compound & symmetry & system & functional & remark & surface energy [J/m²] \\
\hline
Ge3SiS8 & P-4 & (101) surface & r2SCAN+rVV10 & - & 0.72 \\
tetragonal BaPtSi3 & I4mm & (100)-oriented surface & r2SCAN & - & 0.85 \\
TlGeTe2 & P21/c & (010) surface & r2SCAN & - & 0.13 \\
rhombohedral ordered In0.5Ga0.5S & R3m & (11-20)-oriented surface & r2SCAN & - & 0.68 \\
InTe & P63/mmc & (20-21) surface & r2SCAN+rVV10 & - & 0.44 \\
Cu2Pa4O11 & C2/c & (10-1) surface & r2SCAN+U & - & 0.89 \\
AgMgBeAlTe4 & I-4 & (110) surface & r2SCAN & - & 0.58 \\
triclinic CuBe3AlTe5 & P1 & (1-30)-oriented surface & r2SCAN+rVV10 & - & 0.60 \\
Cd2GaAsS2 & P3m1 & (01-13) surface & r2SCAN+rVV10 & - & 0.71 \\
Re2RhB & Cmcm & (010) surface & r2SCAN & - & 2.57 \\
SiC2 & P43212 & (101) surface & r2SCAN & - & 1.20 \\
Tc5BeSi2 & I4/mcm & (211) surface & r2SCAN & - & 2.63 \\
KZnGaAs2 & Pnma & (101) surface & r2SCAN+rVV10 & may be polar & 0.66 \\
orthorhombic PdO2 & Pnnm & (110)-oriented surface & r2SCAN+rVV10 & - & 1.50 \\
trigonal MgBeMn2Al4Mo3O16 & P3m1 & (01-11)-oriented surface & r2SCAN & - & 1.41 \\
monoclinic Sr7Ge5N4 & P21/m & (20-1)-oriented surface & r2SCAN+rVV10 & - & 0.86 \\